Relaxed structures from a DFT study of Si on Hf's site near the interface of Hf0.5Zr0.5O2/SiO2 on Si(001)

They can include metastable forms and reference structures, such as a clean host or a free molecule. Learned potentials proposed many of the starting structures, and made any amorphous part.

A periodic cell (H4Hf16O130Si123Zr16, charge -1, net moment 1 μB), relaxed in HSE06:
289
Lattice="10.8885 0 0 0 10.8885 0 1.0861 -0.355 38.0228" pbc="T T T"
O 2.869 2.73 0.191
O 8.335 8.122 0.237
Si 4.043 3.858 0.294
Si 9.476 9.277 0.258
Si 1.609 1.73 0.439
Si 2.025 7.069 0.378
Si 4.128 9.405 0.434
Si 7.215 6.981 0.507
Si 7.522 1.807 0.587
Si 9.195 3.583 0.628
Si 0.263 8.166 1.542
Si 2.852 0.064 1.633
Si 8.509 0.029 1.718
Si 5.692 2.8 1.667
Si 3.048 5.478 1.72
Si 8.328 5.397 1.808
Si 5.655 8.209 1.755
Si 0.121 2.774 1.867
Si 4.296 1.394 2.986
Si 9.81 6.811 2.995
Si 1.551 9.542 3.005
Si 1.584 4.174 3.071
Si 4.364 6.814 3.132
Si 7.061 9.587 3.05
Si 9.805 1.303 3.199
Si 6.948 4.119 3.168
Si 5.659 0.044 4.384
Si 8.375 2.721 4.439
Si 2.954 2.759 4.377
Si 0.241 5.508 4.437
Si 2.938 8.204 4.386
Si 8.433 8.183 4.367
Si 0.284 -0.037 4.497
Si 5.67 5.485 4.539
Si 1.635 1.391 5.785
Si 7.01 1.379 5.781
Si 4.277 4.098 5.802
Si 9.762 4.109 5.768
Si 1.596 6.862 5.779
Si 7.089 6.856 5.802
Si 9.763 9.513 5.794
Si 4.314 9.559 5.758
Si 8.394 0.016 7.109
Si 5.668 2.749 7.133
Si 0.246 2.75 7.125
Si 2.94 5.493 7.131
Si 5.695 8.213 7.131
Si 2.985 0.039 7.151
Si 8.426 5.469 7.155
Si 0.237 8.178 7.158
Si 4.349 1.399 8.517
Si 9.75 1.383 8.466
Si 1.593 4.136 8.485
Si 7.032 4.104 8.487
Si 4.329 6.831 8.483
Si 9.779 6.826 8.53
Si 1.606 9.549 8.487
Si 7.062 9.567 8.498
Si 11.094 0.002 9.811
Si 8.382 2.732 9.838
Si 2.995 2.811 9.824
Si 5.687 5.47 9.849
Si 2.991 8.207 9.844
Si 5.731 0.048 9.861
Si 11.135 5.466 9.879
Si 8.403 8.196 9.868
Si 1.603 1.402 11.05
Si 9.715 4.111 11.183
Si 1.63 6.848 11.202
Si 7.026 6.836 11.215
Si 4.396 9.556 11.191
Si 9.746 9.56 11.246
Si 7.064 1.387 11.275
Si 4.359 4.133 11.26
Si 3.012 0.117 12.382
Si 11.101 2.68 12.4
Si 5.72 2.763 12.648
Si 8.373 5.483 12.572
Si 3.017 5.552 12.59
Si 5.724 8.202 12.626
Si 11.156 8.203 12.555
Si 8.371 -0.016 12.67
Si 1.572 4.072 13.665
Si 1.719 9.635 13.72
Si 4.321 1.344 13.912
Si 9.832 1.346 13.889
Si 9.779 6.848 13.905
Si 7.048 4.147 14.037
Si 4.306 6.942 14.055
Si 7.053 9.508 14.134
Si 2.662 2.562 15.034
Si 10.982 5.207 15.03
Si 0.606 0.218 15.128
Si 8.777 2.977 15.16
Si 3.334 8.814 15.196
Si 5.148 10.434 15.21
Si 5.904 5.802 15.344
Si 8.307 7.887 15.445
O 1.604 1.434 15.553
O 9.886 4.107 15.604
O 7.129 6.804 15.723
H 0.883 5.819 16.119
O 3.063 3.401 16.36
O 8.272 2.181 16.49
O 11.254 10.292 16.525
H 5.423 -0.026 16.609
O 2.553 8.724 16.657
O 5.206 5.497 16.777
O 8.987 8.144 16.916
Si 1.347 9.428 17.51
O 6.51 3.53 17.745
Si 2.628 3.436 17.923
Si 7.93 2.777 17.963
O 10.127 5.993 17.976
O 1.122 4.055 18.077
Si 5.389 4.638 18.135
Si 9.862 7.575 18.178
O 11.299 8.308 18.185
O 9.268 3.589 18.393
O 2.706 1.941 18.494
O 3.881 4.226 18.59
Si 10.551 4.568 18.641
O 1.997 10.336 18.666
O 7.595 1.625 19.008
O 6.046 5.39 19.387
Si 2.12 0.833 19.499
O 9.107 7.841 19.594
O 0.628 1.372 19.883
O 6.803 10.275 20.053
O 10.709 4.756 20.221
Si 7.659 0.731 20.336
O 9.23 0.363 20.543
O 2.979 0.661 20.837
Si 6.382 4.956 20.919
Si 10.53 1.1 21.11
O 7.84 4.282 21.109
Si 9.057 8.002 21.207
Si 6.182 9.226 21.162
O 5.215 3.939 21.476
O 7.146 1.399 21.691
O 3.298 5.726 21.745
O 6.321 6.308 21.745
O 7.596 8.523 21.793
O 10.15 8.943 21.842
Zr 9.701 4.493 21.853
O 10.14 2.433 22
O 9.164 6.57 22.006
O 1.641 7.745 22.116
O 2.717 3.177 22.208
O 4.285 8.199 22.158
O 11.268 0.309 22.319
Si 3.859 4.298 22.253
Si 3.087 7.167 22.433
O 5.7 10.152 22.478
Hf 2.969 1.056 22.786
Zr 0.732 9.202 23.133
O 11.255 4.889 23.205
O 2.647 9.982 23.306
Zr 7.448 6.555 23.354
Hf 6.556 0.885 23.511
O 4.775 1.789 23.521
O 1.539 1.9 23.867
O 3.844 4.473 23.932
Hf 10.424 1.568 24.018
O 6.43 4.898 23.994
O 8.82 4.873 23.957
Zr 4.537 9.07 24.012
O 8.403 1.955 24.083
O 3.296 7.083 24.127
Hf 1.784 3.896 24.256
O 5.874 7.506 24.295
O 11.465 7.834 24.679
Zr 10.355 6.054 24.797
O 8.693 7.443 24.836
O 10.623 10.637 24.774
O 6.129 10.211 24.901
Zr 7.505 3.588 25.141
Hf 4.988 5.84 25.123
O 3.487 0.488 25.198
O 10.909 3.116 25.329
O 6.482 1.728 25.497
O 1.311 5.506 25.554
Zr 4.434 2.203 25.717
O 2.629 3.087 26.005
Hf 2.129 7.345 26.049
O 3.635 8.82 25.966
O 5.537 4.008 26.135
O 6.669 6.239 26.458
O 3.709 6.06 26.625
O 8.556 9.769 26.553
O 9.703 5.98 26.678
Zr 6.758 -0.243 26.778
Hf 8.244 7.571 26.815
Hf 10.477 10.445 26.827
O 1.215 9.13 26.919
Zr 2.969 10.488 26.916
O 1.38 0.796 26.981
O 7.945 3.733 27.043
O 9.868 1.47 27.102
Hf 0.878 2.74 27.217
O 4.673 0.926 27.387
O 6.457 8.828 27.616
Zr 6.444 4.91 28.022
O 1.852 6.902 28.122
O 9.911 7.924 28.083
O 7.214 1.131 28.215
O 10.331 3.909 28.296
O 2.169 3.792 28.434
Hf 8.831 2.478 28.474
Zr 3.298 5.496 28.596
O 4.833 3.695 28.657
O 7.979 6.159 28.673
Hf 9.901 5.863 28.811
O 2.718 9.688 28.942
O 10.557 10.334 28.935
O 5.15 6.426 28.956
Zr 11.66 8.517 29.031
Zr 5.542 1.868 29.262
O 0.861 1.871 29.49
O 7.247 3.421 29.512
Hf 5.736 8.354 29.46
O 5.337 10.465 29.71
O 3.677 1.484 29.982
O 11.003 6.945 30.198
Hf 2.322 2.965 30.293
O 9.192 1.831 30.37
O 2.83 5.116 30.488
O 7.344 8.258 30.464
Hf 3.53 10.345 30.581
Zr 10.84 0.474 30.663
O 9.513 4.614 30.867
O 4.384 8.478 30.989
O 11.768 9.353 30.963
O 5.819 2.451 31.358
Zr 7.88 3.217 31.495
O 1.933 0.834 31.713
O 1.038 3.665 31.777
Si 7.689 8.426 32.026
Si 10.557 4.475 32.072
O 3.492 3.38 32.152
O 7.051 4.922 32.194
Hf 11.135 7.849 32.2
O 9.147 7.866 32.287
O 9.863 0.099 32.4
O 2.373 7.205 32.361
O 7.442 9.963 32.443
Si 4.802 2.583 32.616
Zr 2.485 5.174 32.565
O 11.204 5.805 32.707
O 7.801 1.714 32.776
O 6.497 7.596 32.85
O 3.197 9.833 32.8
Si 8.397 0.248 33.045
O 4.224 1.125 33.042
Hf 4.043 7.954 33.027
Si 2.726 0.463 33.096
O 4.728 5.959 33.073
O 9.781 3.582 33.216
Si 6.373 5.951 33.198
O 5.409 3.307 33.952
O 11.181 8.695 34.011
O 1.91 0.773 34.426
O 2.418 5.231 34.533
O 7.193 5.854 34.611
O 8.255 0.067 34.673
Si 9.99 3.436 34.857
O 3.414 7.65 34.912
O 11.51 2.877 35.223
O 8.803 2.505 35.399
O 9.628 4.905 35.422
O 9.266 7.461 35.359
Si 10.758 8.144 35.448
O 3.479 2.53 35.464
Si 5.103 2.791 35.474
Si 2.45 6.494 35.535
O 6.201 1.58 35.639
Si 1.954 1.938 35.555
Si 8.486 6.063 35.577
Si 7.811 1.248 35.673
O 11.835 7.014 35.861
O 5.435 3.803 36.717
O 10.798 9.238 36.688
O 1.882 1.248 37.025
O 2.893 5.929 37.001
O 7.864 6.019 37.081
O 8.143 0.796 37.182
H 5.862 9.622 37.249
H 10.771 3.657 37.329
O 4.129 7.92 37.993

A periodic cell (H4Hf16O130Si123Zr16, charge -2), relaxed in HSE06:
289
Lattice="10.8885 0 0 0 10.8885 0 1.0861 -0.355 38.0228" pbc="T T T"
O 2.878 2.708 0.228
Si 4.051 3.838 0.31
O 8.342 8.102 0.265
Si 9.484 9.255 0.262
Si 2.029 7.044 0.373
Si 4.135 9.383 0.445
Si 1.614 1.71 0.455
Si 7.219 6.961 0.515
Si 7.527 1.784 0.588
Si 9.201 3.56 0.64
Si 0.27 8.14 1.546
Si 2.857 0.04 1.646
Si 8.514 0.007 1.722
Si 5.7 2.775 1.678
Si 3.049 5.457 1.727
Si 8.33 5.373 1.817
Si 5.66 8.186 1.767
Si 0.123 2.75 1.884
Si 4.304 1.369 2.996
Si 9.817 6.785 3.001
Si 1.556 9.514 3.013
Si 1.59 4.151 3.081
Si 4.366 6.79 3.14
Si 7.068 9.564 3.058
Si 9.807 1.276 3.211
Si 6.954 4.093 3.179
Si 5.664 0.017 4.394
Si 2.959 2.732 4.384
Si 0.244 5.482 4.446
Si 2.942 8.177 4.397
Si 8.438 8.156 4.373
Si 8.379 2.693 4.452
Si 5.672 5.459 4.548
Si 0.288 10.822 4.505
Si 1.64 1.362 5.792
Si 7.013 1.35 5.793
Si 4.281 4.07 5.811
Si 9.768 4.08 5.778
Si 1.6 6.832 5.789
Si 7.094 6.828 5.808
Si 4.32 9.532 5.767
Si 9.768 9.483 5.803
Si 8.397 -0.017 7.118
Si 0.25 2.719 7.133
Si 5.67 2.72 7.142
Si 2.942 5.462 7.141
Si 5.7 8.183 7.139
Si 2.989 0.011 7.159
Si 8.429 5.439 7.163
Si 0.24 8.146 7.167
Si 9.755 1.349 8.472
Si 4.35 1.37 8.527
Si 1.597 4.103 8.496
Si 7.037 4.072 8.494
Si 4.334 6.799 8.489
Si 9.782 6.793 8.539
Si 1.61 9.518 8.492
Si 7.066 9.535 8.51
Si 11.099 -0.033 9.818
Si 8.386 2.697 9.843
Si 2.996 2.778 9.839
Si 2.995 8.175 9.847
Si 5.734 0.018 9.869
Si 5.689 5.436 9.855
Si 11.135 5.43 9.889
Si 8.407 8.159 9.879
Si 1.602 1.366 11.063
Si 9.716 4.068 11.194
Si 1.636 6.812 11.205
Si 7.029 6.795 11.224
Si 4.396 9.525 11.194
Si 7.067 1.357 11.283
Si 4.364 4.101 11.272
Si 9.754 9.524 11.252
Si 3.012 0.08 12.393
Si 11.099 2.638 12.418
Si 8.366 5.43 12.583
Si 3.019 5.52 12.598
Si 5.724 8.169 12.623
Si 11.163 8.163 12.56
Si 8.377 -0.049 12.67
Si 5.726 2.733 12.662
Si 1.578 4.032 13.67
Si 1.721 9.595 13.732
Si 4.326 1.311 13.917
Si 9.825 1.304 13.911
Si 9.785 6.793 13.894
Si 7.045 4.107 14.074
Si 4.308 6.919 14.056
Si 7.061 9.471 14.122
Si 2.668 2.526 15.046
Si 10.986 5.159 15.039
Si 0.607 0.174 15.142
Si 8.771 2.922 15.205
Si 3.353 8.797 15.206
Si 5.168 10.406 15.208
Si 5.893 5.783 15.36
Si 8.317 7.845 15.416
O 1.604 1.396 15.535
O 9.897 4.053 15.604
O 7.134 6.774 15.717
H 0.913 5.778 16.101
O 3.057 3.349 16.378
O 8.28 2.129 16.54
O 11.275 10.263 16.543
H 5.45 -0.056 16.605
O 2.601 8.741 16.674
O 5.153 5.531 16.779
O 9.038 8.119 16.854
Si 1.376 9.408 17.538
O 6.531 3.6 17.62
Si 2.622 3.391 17.949
O 10.146 5.934 17.874
Si 7.896 2.793 17.989
O 1.121 4.02 18.087
Si 5.382 4.64 18.121
Si 9.907 7.513 18.11
O 11.348 8.234 18.136
O 9.262 3.566 18.402
O 2.675 1.902 18.528
O 3.891 4.181 18.583
Si 10.547 4.548 18.639
O 1.98 10.311 18.712
O 7.421 1.763 19.097
O 6.053 5.353 19.377
O 9.133 7.754 19.501
Si 2.067 0.816 19.559
O 6.707 10.293 19.818
O 11.449 1.334 19.881
O 10.682 4.816 20.202
Si 7.549 0.696 20.31
Si 6.329 8.749 20.275
O 9.14 0.389 20.392
O 2.881 0.687 20.911
Si 6.373 4.97 20.929
Si 10.402 1.102 21.073
O 7.818 4.278 21.118
Si 9.07 7.998 21.115
O 5.196 3.988 21.502
O 7.579 8.588 21.471
O 7.081 1.208 21.736
O 3.323 5.822 21.729
O 6.325 6.347 21.713
O 10.178 8.933 21.697
O 10.063 2.473 21.923
Zr 9.679 4.525 21.856
O 9.131 6.604 21.983
O 1.619 7.794 22.126
O 4.252 8.329 22.179
O 10.988 0.299 22.343
O 2.754 3.228 22.265
Si 3.854 4.395 22.29
Si 3.084 7.261 22.437
O 4.898 -0.098 22.776
Hf 3.168 1.053 22.855
Zr 11.542 9.233 23.13
O 11.238 4.88 23.195
Zr 7.419 6.627 23.347
O 2.453 10.058 23.422
Hf 6.408 0.967 23.588
O 1.523 1.87 23.828
O 4.831 2.22 23.78
O 3.782 4.655 23.941
O 8.8 4.922 23.946
Hf 10.399 1.588 23.968
O 6.416 4.992 23.997
Zr 4.475 9.209 23.996
O 8.374 2.077 24.079
O 3.262 7.18 24.138
Hf 1.789 3.866 24.221
O 5.86 7.581 24.263
O 11.416 7.85 24.684
O 10.552 -0.208 24.798
Zr 10.355 6.055 24.798
O 8.683 7.474 24.838
O 6.302 10.185 24.81
Zr 7.494 3.638 25.122
Hf 4.973 5.946 25.108
O 3.641 0.501 25.205
O 10.907 3.142 25.32
O 1.306 5.528 25.542
O 6.524 1.706 25.635
Zr 4.466 2.301 25.847
O 2.618 3.105 25.997
Hf 2.11 7.377 26.012
O 3.636 8.847 25.992
O 5.551 4.081 26.119
O 6.655 6.298 26.482
O 3.696 6.097 26.626
O 8.57 9.778 26.607
Zr 6.775 -0.204 26.735
O 9.682 5.997 26.68
Hf 8.241 7.602 26.81
Hf 10.485 10.479 26.819
O 1.205 9.152 26.92
Zr 2.988 10.509 26.908
O 1.398 0.825 26.962
O 7.937 3.753 27.045
O 9.886 1.5 27.132
Hf 0.859 2.766 27.181
O 4.684 0.895 27.461
O 6.427 8.867 27.62
Zr 6.434 4.928 28.009
O 1.828 6.911 28.119
O 9.911 7.925 28.103
O 7.237 1.11 28.259
O 10.329 3.925 28.306
O 2.161 3.807 28.429
Hf 8.815 2.499 28.473
O 4.837 3.644 28.599
Zr 3.271 5.522 28.567
O 7.973 6.154 28.693
Hf 9.895 5.881 28.803
O 2.735 9.692 28.93
O 10.566 10.346 28.949
O 5.131 6.427 28.961
Zr 11.662 8.53 29.022
Zr 5.552 1.835 29.276
Hf 5.721 8.368 29.445
O 0.873 1.876 29.52
O 7.233 3.427 29.529
O 5.334 10.471 29.781
O 3.674 1.485 30.015
O 11.003 6.957 30.213
Hf 2.335 2.978 30.281
O 9.195 1.849 30.382
O 2.848 5.125 30.487
O 7.326 8.261 30.464
Hf 3.506 10.342 30.59
Zr 10.841 0.488 30.661
O 9.505 4.614 30.897
O 4.364 8.467 30.995
O 0.914 9.359 30.965
O 5.822 2.45 31.384
Zr 7.879 3.218 31.489
O 1.934 0.827 31.747
O 1.048 3.68 31.774
Si 7.685 8.437 32.018
Si 10.563 4.477 32.085
O 3.495 3.388 32.166
O 7.062 4.924 32.214
Hf 11.137 7.853 32.181
O 9.146 7.887 32.286
O 9.867 0.095 32.408
O 2.369 7.212 32.374
O 7.438 9.973 32.444
Zr 2.485 5.181 32.546
Si 4.801 2.59 32.631
O 11.203 5.812 32.719
O 7.814 1.725 32.8
O 3.219 9.838 32.835
O 6.505 7.603 32.861
Si 8.401 0.252 33.044
Hf 4.05 7.956 33.016
Si 2.733 0.464 33.118
O 4.222 1.145 33.096
O 4.736 5.964 33.082
O 9.814 3.575 33.244
Si 6.379 5.959 33.202
O 5.407 3.317 33.973
O 11.185 8.687 34.017
O 1.916 0.766 34.455
O 2.423 5.22 34.531
O 7.196 5.859 34.626
O 8.26 0.06 34.678
Si 10.005 3.431 34.875
O 3.426 7.643 34.923
O 11.521 2.874 35.266
O 8.823 2.495 35.429
O 9.275 7.452 35.382
Si 10.771 8.129 35.447
O 3.487 2.525 35.508
Si 5.109 2.788 35.484
O 9.631 4.894 35.451
Si 2.461 6.483 35.524
Si 1.963 1.931 35.576
Si 8.49 6.055 35.584
Si 7.82 1.242 35.673
O 6.211 1.581 35.655
O 11.849 7.005 35.877
O 5.442 3.79 36.741
O 10.803 9.221 36.701
O 1.888 1.233 37.049
O 2.902 5.91 36.999
O 7.864 6.009 37.093
O 8.144 0.776 37.188
H 10.787 3.643 37.349
H 5.871 9.603 37.264
O 4.136 7.899 38.011

A periodic cell (H4Hf17O130Si122Zr16), relaxed in r2SCAN:
289
Lattice="10.8885 0 0 0 10.8885 0 1.0861 -0.355 38.0228" pbc="T T T"
O 2.873 2.772 0.175
O 8.331 8.144 0.202
Si 4.049 3.902 0.318
Si 9.47 9.305 0.278
Si 2.016 7.085 0.407
Si 4.116 9.424 0.427
Si 1.609 1.782 0.461
Si 7.206 7.009 0.498
Si 7.522 1.833 0.576
Si 9.2 3.614 0.615
Si 2.847 0.09 1.629
Si 0.256 8.191 1.56
Si 8.502 0.061 1.727
Si 5.696 2.822 1.67
Si 8.323 5.424 1.798
Si 3.047 5.506 1.75
Si 5.65 8.238 1.754
Si 0.115 2.815 1.885
Si 4.293 1.417 2.99
Si 9.799 6.833 3.008
Si 1.551 9.571 3.013
Si 1.58 4.203 3.097
Si 4.367 6.848 3.147
Si 7.054 9.613 3.059
Si 9.802 1.333 3.211
Si 6.952 4.144 3.171
Si 5.653 0.069 4.398
Si 2.952 2.779 4.392
Si 2.936 8.233 4.4
Si 8.426 8.208 4.382
Si 0.282 -0.01 4.506
Si 8.372 2.748 4.454
Si 0.234 5.537 4.458
Si 5.673 5.508 4.547
Si 1.633 1.412 5.803
Si 7.007 1.405 5.795
Si 4.279 4.122 5.814
Si 9.758 4.131 5.789
Si 1.595 6.89 5.796
Si 7.085 6.876 5.82
Si 9.763 9.539 5.807
Si 4.311 9.583 5.777
Si 8.393 0.042 7.124
Si 0.242 2.77 7.145
Si 2.942 5.517 7.145
Si 2.979 0.058 7.173
Si 5.664 2.771 7.151
Si 8.422 5.49 7.178
Si 0.236 8.203 7.177
Si 5.69 8.232 7.151
Si 4.348 1.415 8.536
Si 9.747 1.404 8.493
Si 7.026 4.123 8.51
Si 1.596 4.158 8.497
Si 9.779 6.848 8.548
Si 4.325 6.852 8.511
Si 1.602 9.569 8.516
Si 7.063 9.587 8.511
Si 11.088 0.018 9.845
Si 2.99 2.828 9.839
Si 5.732 0.06 9.879
Si 8.374 2.751 9.867
Si 5.686 5.49 9.879
Si 11.139 5.486 9.892
Si 2.985 8.225 9.879
Si 8.404 8.22 9.885
Si 1.6 1.425 11.075
Si 9.717 4.137 11.198
Si 1.618 6.861 11.236
Si 7.034 6.863 11.237
Si 4.404 9.572 11.22
Si 7.06 1.391 11.302
Si 4.352 4.141 11.28
Si 9.738 9.573 11.284
Si 3.022 0.144 12.4
Si 11.084 2.696 12.421
Si 8.4 5.528 12.593
Si 3.005 5.55 12.613
Si 11.14 8.212 12.601
Si 8.359 -0.009 12.718
Si 5.714 2.768 12.666
Si 5.734 8.213 12.664
Si 1.544 4.084 13.691
Si 1.73 9.648 13.719
Si 9.826 1.359 13.924
Si 4.318 1.362 13.956
Si 7.077 4.161 14.008
Si 9.773 6.876 14
Si 4.316 6.921 14.068
Si 7.048 9.515 14.207
Si 2.633 2.572 15.05
Si 0.608 0.213 15.134
Si 10.98 5.214 15.095
Si 8.77 3.004 15.183
Si 3.332 8.784 15.184
Si 5.926 5.761 15.332
Si 5.123 10.436 15.258
O 1.598 1.428 15.608
Si 8.279 7.889 15.568
O 9.885 4.111 15.694
O 7.095 6.795 15.817
H 0.885 5.813 16.19
O 3.006 3.475 16.353
O 8.17 2.235 16.494
O 11.224 10.229 16.501
O 2.511 8.607 16.618
H 5.372 -0.033 16.668
O 5.25 5.278 16.73
O 8.896 8.125 17.09
Si 1.326 9.344 17.459
Si 2.578 3.449 17.91
Si 7.913 2.673 18.027
O 6.444 3.365 18.07
O 1.074 4.052 18.127
O 10.047 5.956 18.06
Si 5.355 4.561 18.159
O 11.291 8.251 18.192
Si 9.849 7.545 18.293
O 2.631 1.922 18.389
O 9.219 3.531 18.478
O 3.837 4.198 18.631
O 2.028 10.274 18.567
Si 10.496 4.528 18.686
O 7.786 1.393 18.967
O 5.984 5.514 19.313
Si 2.1 0.775 19.367
O 0.607 1.239 19.844
O 9.251 7.785 19.807
O 6.903 9.97 19.818
Si 7.739 0.408 20.231
O 10.65 4.683 20.28
O 4.226 8.122 20.437
O 9.295 0.038 20.583
O 3.049 0.652 20.658
Si 6.255 5.153 20.864
Hf 6.003 8.737 21.027
Si 10.563 0.884 21.101
O 7.694 4.52 21.231
O 1.657 8.119 21.201
O 3.09 5.849 21.293
Si 3.119 7.475 21.408
Si 9.258 7.929 21.433
O 5.109 4.169 21.473
O 7.136 1.079 21.569
O 6.156 6.592 21.615
O 10.088 2.23 21.937
Zr 9.621 4.275 21.857
O 7.784 8.36 22.014
Si 3.694 4.604 22.11
O 2.718 3.32 22.195
O 9.366 6.46 22.212
O 10.275 8.867 22.173
O 11.436 0.191 22.294
O 5.425 10 22.423
Hf 2.991 1.18 22.547
Zr 1.208 9.038 22.914
O 3.359 7.879 22.991
O 11.205 4.71 23.122
Zr 7.458 6.511 23.328
Hf 6.573 0.764 23.443
O 2.813 10.303 23.467
O 4.696 1.679 23.578
O 3.656 4.974 23.747
O 1.586 1.85 23.794
O 8.407 1.896 24.009
O 8.79 4.763 23.967
O 6.379 4.856 23.951
Hf 10.473 1.421 24.06
Hf 1.807 3.842 24.185
O 5.734 7.414 24.246
Zr 4.552 9.184 24.156
Zr 10.381 6.057 24.525
O 0.729 7.767 24.491
O 6.626 10.06 24.657
O 8.645 7.346 24.783
O 10.515 10.629 25.029
Zr 7.5 3.495 25.087
Hf 5.013 5.758 25.189
O 6.47 1.651 25.44
O 10.969 2.906 25.37
O 1.274 5.433 25.39
O 4.423 -0.082 25.56
O 3.354 8.502 25.747
Zr 4.421 2.098 25.815
O 2.721 3.138 25.878
O 5.5 3.916 26.113
Hf 1.886 7.184 26.194
O 9.942 6.031 26.544
O 6.655 6.249 26.51
O 3.581 6.026 26.58
Zr 6.502 -0.187 26.652
Hf 8.398 7.365 26.795
O 8.285 9.504 26.822
O 1.979 0.801 26.954
O 7.983 3.675 26.988
O 1.223 9.092 27.037
Hf 10.239 10.143 26.967
Zr 3.168 10.143 27.072
Hf 1.023 2.546 27.229
O 10.086 1.258 27.288
O 4.762 1.158 27.569
O 5.402 9.293 27.599
O 10.022 7.989 27.998
Zr 6.554 4.888 28.109
O 7.297 1.059 28.164
O 10.435 3.833 28.235
O 1.602 6.643 28.166
Hf 8.903 2.405 28.439
O 2.295 3.674 28.394
Zr 3.405 5.395 28.607
O 8.231 6.067 28.575
Hf 10.195 5.798 28.749
O 4.911 3.832 28.768
O 5.208 6.492 28.913
Zr 0.845 8.519 29.144
O 2.871 9.518 29.051
O 10.592 10.269 29.056
Zr 5.642 1.796 29.353
O 0.938 1.814 29.494
O 7.332 3.383 29.494
Hf 5.562 8.463 29.46
O 5.381 -0.273 29.991
O 3.702 1.521 30.043
O 11.001 6.985 30.248
Hf 2.344 2.966 30.319
O 7.297 8.341 30.291
O 9.252 1.824 30.361
O 2.756 5.156 30.45
Zr 10.875 0.487 30.742
Hf 3.518 10.426 30.717
O 9.623 4.628 30.793
O 4.375 8.515 31.049
O 1.01 9.386 31.054
O 5.876 2.525 31.399
Zr 7.955 3.251 31.508
O 1.967 0.889 31.789
O 1.072 3.667 31.828
Si 7.681 8.483 31.866
O 3.552 3.454 32.13
Si 10.597 4.508 32.062
O 7.098 4.98 32.133
O 9.153 7.949 32.15
Hf 11.137 7.888 32.256
O 7.453 10.015 32.328
O 2.392 7.253 32.401
O 9.887 0.11 32.464
Si 4.849 2.662 32.646
Zr 2.519 5.213 32.591
O 11.213 5.842 32.724
O 6.531 7.636 32.737
O 7.837 1.741 32.77
O 3.254 9.9 32.876
Si 8.386 0.255 33.044
O 4.253 1.21 33.086
O 4.754 6.005 33.056
Si 6.409 6.007 33.14
Hf 4.058 7.987 33.093
Si 2.765 0.531 33.182
O 9.75 3.63 33.175
O 5.435 3.4 33.98
O 11.171 8.75 34.036
O 1.922 0.81 34.492
O 2.428 5.249 34.55
O 7.197 5.918 34.568
O 8.17 0.062 34.658
Si 9.967 3.467 34.834
O 3.415 7.659 34.954
O 11.499 2.934 35.184
O 9.258 7.504 35.339
O 8.791 2.509 35.352
O 9.605 4.937 35.393
O 3.47 2.62 35.461
Si 5.101 2.868 35.499
Si 10.748 8.182 35.475
O 6.177 1.631 35.647
Si 1.946 2.019 35.583
Si 8.473 6.106 35.564
Si 2.437 6.504 35.574
Si 7.782 1.267 35.667
O 11.816 7.027 35.853
O 5.442 3.876 36.737
O 10.806 9.277 36.703
O 2.864 5.927 37.032
O 1.857 1.34 37.05
O 7.846 6.054 37.063
O 8.145 0.814 37.166
H 5.846 9.634 37.234
H 10.782 3.685 37.314
O 4.121 7.928 37.982
